Simulation summary

When CaCs2Te4Th in P2/m, No. 10 is calculated with r²SCAN+rVV10, the one-dimensional rms displacement of Cs atoms at 298 K is 0.152 Å, the one-dimensional rms displacement of Ca atoms at 298 K is 0.122 Å, the one-dimensional rms displacement of Th atoms at 298 K is 0.102 Å and the one-dimensional rms displacement of Te atoms at 298 K is 0.116 Å.

When Ba5O2Sb2 in P4/mmm, No. 123 is calculated with r²SCAN+rVV10, the one-dimensional rms displacement of Ba atoms at 298 K is 0.131 Å, the one-dimensional rms displacement of Sb atoms at 298 K is 0.118 Å and the one-dimensional rms displacement of O atoms at 298 K is 0.116 Å.